Calculated properties

PBEsol at r²SCAN's lattice gives C on Si's site next to Ge on Si's site in α-quartz SiO2 (P3221) (charge 0, C1 symmetry) a mean distance from C to 4 O neighbours (for the defect's C) of 1.394 Å.
LAK on r²SCAN geometries predicts that an In atom (bonded to 6 O at 2.11 to 2.24 Å) in underdense amorphous InGaZnO4 of density 5.53 g/cm³ (defect-free, quenched sample 8) (remark: such values missed their lab check, which had only other elements; a learned potential made the glass) has a quadrupole coupling C_Q of ¹¹⁵In of 144 MHz.